First-principles data

DFT-HSE06 gives Sr on In's site in InAlP2 (P-4m2) (remark: a charge may not be stable; not checked against measurements) a transition level above valence band (+2/0) of 0.23 eV and a transition level below conduction band (+2/0) of 2.03 eV.
HSE06 on r²SCAN geometries predicts that an O atom (bonded to 2 In and 2 Zn; 3.60 Å from the defect) at interstitial H (charge -1; as a hydroxyl; nearest metals Ga at 2.5 Å, In at 2.6 Å, Zn at 2.6 Å, Zn at 3.0 Å and In at 3.1 Å) in amorphous 3:2:1 indium-gallium-zinc oxide (remark: such values missed their lab check; a learned potential made the glass; it may ionize in a larger cell; metals trap two of the electrons, and in HSE06 such forms are almost never as stable as charge +1; includes a lasting rearrangement of the glass) has a quadrupole coupling C_Q of ¹⁷O of -2.82 MHz.
harmonic transition-state theory on rev-vdW-DF2 gives the reaction RhF6* → RhF5* + F* on Si-terminated MnP-type RhSi(011) (axes b < a < c) precovered with 3.8 N(CH3)2 per nm² (1.58 nm² cell) (remark: this method missed its lab check on clean surfaces' barriers; the layer rearranges into a higher form than its reference, and a lower one may exist; may be too fast, as any rise to the separated fragments isn't counted) a log10 of the forward rate constant in s⁻¹ (200 °C) of 10.2, a log10 of the forward rate constant in s⁻¹ (300 °C) of 10.7 and a log10 of the forward rate constant in s⁻¹ (400 °C) of 11.0.
r²SCAN+rVV10 predicts that one triplet O2 molecule in x = 1.5 composition of a-SiOₓ modeled by Si44O66 (static, min.-energy site, 1 cell, d(center–nearest atom) = 2.99 Å in pristine glass, min. contact d(O···O) = 2.99 Å) (remark: the glass is a bond-switching model; the search can miss sites where the gas takes an electron or reacts) has a Bader charge of the molecule of -0.02 e, a share of the free molecule's spin that stays on it of 0.99, a bond length in the molecule of 1.224 Å, a largest displacement of an atom of the glass of 0.04 Å and a strain energy of the glass of 0.00 eV.
DFT-HSE06 gives a Co(Ti) center in anatase TiO2 (I41/amd) (charge -1, spin 2, about Cs symmetry, nucleus: O with 2 Ti at 1.87 to 1.94 Å and 1 Co at 2.02 Å, 2.02 Å from the atom with the most spin) an isotropic ¹⁷O hyperfine coupling a of -16.4 MHz, an axial ¹⁷O hyperfine coupling b (A∥ = a + 2b) of -3.10 MHz, a quadrupole coupling eQVzz/h of ¹⁷O of -1.95 MHz, a field-gradient asymmetry η of 0.43, a net spin on the atom (in its Voronoi cell) of 0.082 electrons and a net s spin on the atom (in its PAW sphere) of 0.008 electrons.
r²SCAN molecular dynamics predicts that a recoiling Al atom in AlAs (F-43m) (bonded to 4 As, 144-atom cell at 0 K, kicked along [-1 1 0.2], 43° from pointing at a bonded neighbour, on a line that passes 0.6 Å from the Al atom 4.0 Å ahead, one trajectory after a recoil of 10.9 eV) has a potential energy over the perfect crystal's (at 36.42 fs) of 5.25 eV, a potential energy over the perfect crystal's (at 55.71 fs) of 7.38 eV, a potential energy over the perfect crystal's (at 81.09 fs) of 8.00 eV, a potential energy over the perfect crystal's (at 120.01 fs) of 8.62 eV, a potential energy over the perfect crystal's (at 183.22 fs) of 7.96 eV and a potential energy over the perfect crystal's (at 270.87 fs) of 7.28 eV.
DFT-HSE06 gives Au on Si's site next to interstitial Cr in diamond cubic Si (Fd-3m) (in its lowest form at each charge) a lowest principal value of the elastic dipole (positive if it expands the crystal) (charge -1, Fermi level at the valence band top) of 1.8 eV, a middle principal value of the elastic dipole (positive if it expands the crystal) (charge -1, Fermi level at the valence band top) of 7.5 eV and a highest principal value of the elastic dipole (positive if it expands the crystal) (charge -1, Fermi level at the valence band top) of 10.1 eV.
r²SCAN on HSE06 geometries gives C on N's site next to Si on B's site in h-BN (P63/mmc) (at the measured lattice, charge +1, spin 1/2, about Cs symmetry, nucleus: N with 3 B at 1.43 to 1.46 Å, 3.21 Å from the atom with the most spin, mean of 2 alike) (remark: in a test radical the isotropic part was over 25% off the all-electron value) an isotropic ¹⁴N hyperfine coupling a of 2.07 MHz and an axial ¹⁴N hyperfine coupling b (A∥ = a + 2b) of 1.02 MHz.
DD-PBE0 on HSE06 geometries predicts that the V(O)–La(Hf) complex in HfZrO4 (Pc) (polar orthorhombic phase, Hf and Zr in alternate (001) planes, charge +2, spin 1/2, on the O site with 2 Hf and 1 Zr at a mean 2.11 Å, about C1 symmetry, nucleus: O with 2 Hf at 2.14 to 2.20 Å, 1 Zr at 2.28 Å and 1 O at 2.33 Å, with the most spin) (remark: the defect's images may have set the spin's place) has an isotropic ¹⁷O hyperfine coupling a of -48.9 MHz, an axial ¹⁷O hyperfine coupling b (A∥ = a + 2b) of -96.8 MHz, a quadrupole coupling eQVzz/h of ¹⁷O of -9.73 MHz and a net spin on the atom (in its Voronoi cell) of 0.615 electrons.
RPBE predicts that diffusion of the pair of substitutional C and a vacancy on Si sites along the (110) twin boundary in MnP-type NiSi (remark: not checked against measurements) has a migration barrier (along [001]) of 1.32 eV, a migration barrier (along [1-10]) of 1.32 eV, a migration barrier in the easiest direction minus the bulk's of 0.56 eV and a migration barrier in the easiest direction minus the bulk's, plus the segregation energy of -0.97 eV.
DFT-r2SCAN predicts that B on Ge's site next to interstitial Li in diamond-cubic Ge (Fd-3m) (at the measured lattice, charge 0, C3v symmetry, local vibrational mode: the 3rd highest of 4, 2-fold degenerate) (remark: may depend on the cell's size and k-points) has a share of the mode's kinetic energy (on the defect's Li) of 0.86, a share of the mode's kinetic energy (on a Ge 2.53 Å from the defect's Li, the highest in share of 3 such) of 0.03, a share of the mode's kinetic energy (on a Ge 2.53 Å from the defect's Li, the 2nd highest in share of 3 such) of 0.03 and a share of the mode's kinetic energy (on a Ge 2.53 Å from the defect's Li, the 3rd highest in share of 3 such) of 0.03.
LAK on r²SCAN geometries gives an O atom (bonded to 2 In and 2 Ga; 2.72 Å from the defect) at an O vacancy holding two H (charge 0; as two H on metals; the missing O was bonded to 3 Ga; nearest metals Ga at 1.9 Å, Ga at 2.3 Å, Ga at 2.4 Å, Ga at 2.9 Å and Ga at 3.0 Å) in amorphous In-Ga-O with In:Ga = 1:2 (remark: such values missed their lab check; a learned potential made the glass) a quadrupole coupling C_Q of ¹⁷O of -1.42 MHz.
ωB97M-V/C-PCM//B3LYP-D4 gives the aqueous cleavage of the In-O bond of In(OH)2(H2O)-OGa(OH)2(H2O) (a cluster model of an oxide of In, Ga, Zn or Sn, such as IGZO or ITO) by F⁻ (3 additional explicit water molecules, 1 M etchant, pathway in which the metal first binds the incoming group) (remark: this method missed its lab check; the metal has fewer neighbors than in many solids, so may react far more easily than its film; the metal may hold too few waters; ωB97M-V's barriers on metals are below measured ones; forms with a further bridge, which can be much lower, were left out) a Gibbs energy barrier at 25 °C (largest rise from the reactants or any minimum reached first) of 33.9 kJ/mol.
r²SCAN+rVV10 gives SiMe3(NHSiMe3) adsorbed on a free monolayer of WS2 (coverage 0.72 per nm², intact) a shortest nonbonded distance from adsorbate H to surface S of 2.86 Å.
rev-vdW-DF2 gives the band of the antisymmetric deformation of CH3 bonded to N (12 modes per cell) at the reacting site after the step O-SiMe3* + Sn(NMe2)4 → O-Sn(NMe2)3* + SiMe3(NMe2) (earlier: SiMe3(NMe2) binds at O-H and loses NMe2 as HNMe2) on hydroxylated α-cristobalite SiO2(101) (single silanols, 4.9 OH/nm²) (1.6 nm² per periodic cell) (remark: not checked against measurements; the product may have lower forms) an infrared intensity (per cell, field normal to the surface) of 28 km/mol.
DD-r²SCAN predicts that the V(O)–Ti(Hf) complex in hafnon (HfSiO4) (most stable geometry for each charge state) (remark: not checked against measurements) has a lowest principal value of the elastic dipole (positive if it expands the crystal) (charge +2, Fermi level at the valence band top) of -15.5 eV, a middle principal value of the elastic dipole (positive if it expands the crystal) (charge +2, Fermi level at the valence band top) of -7.0 eV and a highest principal value of the elastic dipole (positive if it expands the crystal) (charge +2, Fermi level at the valence band top) of 6.3 eV.